Simulation summary

C10H10Br2N2O3 (P-1, #2) by r²SCAN+rVV10 → conduction-band effective mass at 14° from [01−1] 1.9 m_e, me* at 25° from the (100) plane normal 7.7 m_e
CoNa3O8Tl3 (R-3m, #166) by r2SCAN meta-GGA → in-plane electron effective mass m*ab 0.67 m_e, electron effective mass along [001] 6.1 m_e